Calculated properties

At the r²SCAN on r²SCAN+rVV10 geometries level, a surface Ti atom (bonded to 8 Si, and to C of the adsorbate; 0.1 Å above the adsorbate-free surface's top heavy atom) beside intact adsorbed BMe3 on TiSi2(001) (Strukturbericht C54, clean surface) (coverage 0.64 per nm²) (remark: the thin slab distorts; the surface is metastable, as it has a lower form; a bond of the surface opens) shows a Bader charge of Ti (ground state) of 1.32 e and a Bader charge of Ti (with the core hole, counting its charge) of 0.93 e. According to r²SCAN on r²SCAN+rVV10 geometries, a surface Ti atom (bonded to 6 O; 1.5 Å below the adsorbate-free surface's top heavy atom) beside intact adsorbed Hf(NMe2)4 on hydroxylated anatase TiO2(001) at a terminal OH coverage of 4.7 nm⁻² (coverage 0.78 per nm²) (remark: the real surface's full reconstruction is left out; at best metastable, as a reacted form is lower; less sure, as electrons probably drifted into a level that the hole pulls down) has a Bader charge of Ti (with the core hole, counting its charge) of 2.09 e.